manganese cobalt boride Mn$_2$Co$_{21}$B$_6$ in Fm$\bar{3}$m, No. 225 / PET-OMat-S (machine-learned potential) / E$_{form}$: -0.18 eV/atom
imiterite (HgAg$_2$S$_2$) in P2$_1$/c, No. 14 / HSE06 / E$_{form}$: -0.16 eV/atom
AlAsSiS in P3m1, No. 156 / rVV10 / E$_{form}$: -0.54 eV/atom
Sc-Fe-Ru-Pd compound Sc$_8$Fe$_3$RuPd$_4$ in I4/mmm, No. 139 / PBEsol / E$_{form}$: -0.61 eV/atom
La-Nb-Al compound LaNb$_2$Al$_4$ in I4/mmm, No. 139 / r²SCAN / E$_{form}$: -0.40 eV/atom
Ni4Au2Sn7 in C2/m / r²SCAN / E$_{form}$: -0.17 eV/atom
sodium copper nitride Na$_5$CuN$_2$ in I4/mmm, No. 139 / PBEsol / E$_{form}$: 0.13 eV/atom
CuTa2O6 in Imm2 / N12 (remark: doubtful: it includes the strain energy of another functional's geometry) / E$_{form}$: -2.22 eV/atom
Sn$_2$Al$_2$AgLiSe$_8$ in Imm2, No. 44 / SevenNet-0 (machine-learned potential) / E$_{form}$: -0.62 eV/atom
ScNbB3 in Cmcm / PET-MAD-S 1.6 (machine-learned potential) / E$_{form}$: -0.92 eV/atom
Fe7Co2 in P-3m1 / HSE06 (remark: doubtful: it includes the strain energy of another functional's geometry) / E$_{form}$: -0.15 eV/atom
Al5P4As in Cm / PBEsol / E$_{form}$: -0.55 eV/atom
Ta2W3Mo2 in C2/m / r2SCAN-L (remark: doubtful: it includes the strain energy of another functional's geometry) / E$_{form}$: -0.10 eV/atom
Rh-Pt-Pd compound RhPt$_8$Pd$_2$ in C2/m, No. 12 / r²SCAN / E$_{form}$: -0.02 eV/atom
TaNb3C2 in Pmn21 / r2SCAN+SOC (remark: doubtful: it includes the strain energy of another functional's geometry) / E$_{form}$: -0.66 eV/atom
Sc-Au-Zn-Sn compound Sc$_3$Au$_3$ZnSn$_2$ in Amm2, No. 38 / r2SCAN+D3(BJ)+SOC (remark: doubtful: it includes the strain energy of another functional's geometry) / E$_{form}$: -0.75 eV/atom
iridium silicide Ir$_3$Si$_2$ in P$\bar{3}$m1, No. 164 / PBEsol / E$_{form}$: -0.65 eV/atom
cesium potassium indium bromide Cs$_2$KInBr$_4$ in I4/mmm, No. 139 / PBEsol / E$_{form}$: -1.55 eV/atom
Au3Cu2Ge in P4/mmm / SCAN+rVV10 (remark: doubtful: it includes the strain energy of another functional's geometry) / E$_{form}$: -0.01 eV/atom
CsHSe in R3m / LDA (remark: doubtful: it relaxed to a cell whose proportions differ from the given one's by over 8%) / E$_{form}$: -0.88 eV/atom [measured: CsHSe (Pm-3m): formation enthalpy -0.53 eV/atom (298 K)]
ordered Ni$_3$Si$_{3.5}$Ge$_{0.5}$ in Pm, No. 6 / LDA (remark: doubtful: it includes the strain energy of another functional's geometry) / E$_{form}$: -0.41 eV/atom
Pd2Sn in Pnma / PET-MAD-S 1.6 (machine-learned potential) / E$_{form}$: -0.53 eV/atom
La₂Y₂LuP₅ in C2/m, #12 / LDA (remark: doubtful: it includes the strain energy of another functional's geometry) / E$_{form}$: -1.56 eV/atom
lanthanum manganese ruthenium phosphide LaMnRuP$_2$ in I$\bar{4}$m2, No. 119 / r²SCAN (remark: doubtful: it includes the strain energy of another functional's geometry) / E$_{form}$: -0.96 eV/atom